First-principles data

| Formula | System | Method | Remark | Result |
|---|---|---|---|---|
| amorphous In-Zn mixed oxide with a molar In-to-Zn ratio of 1:3 | Zn atom (bonded to 4 O; 3.93 Å from the defect) at an O vacancy (charge +2; the missing O was bonded to 1 In and 3 Zn; nearest metals In at 2.1 Å, Zn at 2.3 Å, Zn at 2.7 Å, Zn at 3.1 Å and Zn at 3.2 Å) | r²SCAN | such values missed their lab check; a learned potential made the glass | ⁶⁷Zn C_Q 13.8 MHz; quadrupole asymmetry parameter η 0.81 |
| O vacancy with added 2 F near the interface of amorphous SiO₂ on amorphous InGaZnO₄ (model 2) | within non-crystalline InGaZnO₄, 6.6 Å from interface no. 1 | HSE06 | one site in one model; a nearby site is lower; a lower state of another sort isn't counted; a lower structure may be missing; not checked against measurements | binding energy of 2 F relative to free atoms (positive = bound), with the Fermi level at the valence band maximum of amorphous InGaZnO₄ 5.37 eV; passivation energy gain relative to 2 free F atoms (positive = bound), for a midgap Fermi level in a-InGaZnO₄ 8.00 eV |
| AbBcA BaCcB configuration of double-layer In₂S₃ (α-In₂Se₃ structure type, outer cations tetrahedral, inner cations octahedral) | stacking listed bottom to top, anions in uppercase, symmetric dual-gate doping, electronic temperature 300 K, fixed atomic positions, step = top minus bottom vacuum potential, both extrapolated to the midplane between the outermost atoms | rev-vdW-DF2 | the same calculation in r2SCAN+rVV10 missed its lab check | potential step at an n-type carrier density of 3×10¹³ cm⁻² 7.9 mV |
| Al(CH₃)₂* + MoO₂I₂* → Al(CH₃)₂I* + MoO₂I* on Mo(321) | - | RPBE//rev-vdW-DF2 | the barrier may be too low, as DFT didn't follow the whole path; only an estimate, as no saddle converged; the top lies below the separated reactants or products | barrier height from the separately adsorbed reactants 0.40 eV |
| HfF4(100) | reaction Hf* + 4 F* + 2 pyridine(g) → Hf vacancy + HfF4(py)2(g) (py = pyridine) at a top Hf atom (originally bonded to 6 F), 1.52 nm² cell | RPBE//r²SCAN+rVV10 | not checked against measurements | ΔE_rxn per atom removed (overall reaction) -0.37 eV |
| a-InGaZnO (In:Ga:Zn = 2:3:1) | O atom (neighbours Zn at 1.98 Å (which has 4 O), In at 2.01 Å (3 O), In at 2.11 Å (5 O); 3.01 Å from the defect) at an O vacancy (charge +1; the missing O was bonded to 3 In; nearest metals In at 1.7 Å, In at 2.2 Å, In at 2.3 Å, Ga at 3.1 Å and Zn at 3.4 Å) | HSE06 on r²SCAN geometries | a learned potential made the glass; this form is never the stable one in HSE06 | s-projected atomic spin population (PAW sphere) 0.005 electrons; p-projected spin density integrated over the atomic PAW sphere 0.039 electrons |
| (11-20) slab in vacuum with 10 cation layers cleaved from bulk wurtzite ZnO (space group P6_3mc) | double-sided HF adsorption, 3 per side per 29 Å² cell | r²SCAN+rVV10 | not checked against measurements | cation layer 1–2 spacing (surface layer = 1, avg. of both sides) 1.805 angstrom; cation layer 2–3 spacing (surface layer = 1, avg. of both sides) 1.558 angstrom; cation layer 3–4 spacing (surface layer = 1, avg. of both sides) 1.647 angstrom; cation layer 4–5 spacing (surface layer = 1, avg. of both sides) 1.596 angstrom; cation layer 5–6 spacing (surface layer = 1, avg. of both sides) 1.631 angstrom |
| Bi at the coincidence interface of Cu(111) with Ti-terminated TiN(111) | one solute atom per 0.66 nm², matched at 4:3 surface cells, rotated by 30°, TiN strained by -2.4% and -2.4% | r²SCAN | not checked against measurements; an idealized interface, with no sites tried inside the TiN | lowest segregation energy, referenced to a substitutional site in bulk Cu (negative values favour segregation) -0.40 eV |
| amorphous In-Ga-Zn oxide (In:Ga:Zn = 1:2:1) | In atom (bonded to 5 O at 2.05 to 2.48 Å), defect-free, quenched sample 1 | r²SCAN with semicore states | such values missed their lab check, which had only other elements; a learned potential made the glass | quadrupole coupling constant C_Q of ¹¹⁵In 209 MHz |
| the gas-phase dissociative electron attachment e⁻ + SnClI3 → SnClI2⁻ + I | - | PBE0-D3(BJ)//ωB97X-D3(BJ) | not checked against measurements | 0 K thermochemical threshold energy -1.55 eV |
| the reaction Pt(CH3)2* → Pt(CH3)* + CH3* on Pt(111) | - | optB88-vdW//rev-vdW-DF2 | the same calculation in rev-vdW-DF2 missed its lab check; no saddle, as the path falls straight to the products | energy of the highest point on the proposed path relative to the adsorbed reactant 0.45 eV |
| wurtzite aluminum nitride | Co_Al, lowest-energy configuration for each charge state | HSE06 | not checked against measurements | shift of the defect formation energy on -1.5% hydrostatic volume change, q = +1, Fermi level pinned at the valence band maximum 24 meV; shift of the defect formation energy on +1.5% hydrostatic volume change, q = +1, Fermi level pinned at the valence band maximum -23 meV; formation enthalpy change of the defect in charge state +1 with -2% equibiaxial strain in the (001) plane, Fermi energy at the valence-band edge -142 meV; formation enthalpy change of the defect in charge state +1 with +2% equibiaxial strain in the (001) plane, Fermi energy at the valence-band edge 126 meV; ΔE_form (-1% strain, uniaxial stress ∥ [100], q = +1, EF at VBM, most stable orientation) -29 meV; ΔE_form (+1% strain, uniaxial stress ∥ [100], q = +1, EF at VBM, most stable orientation) 25 meV |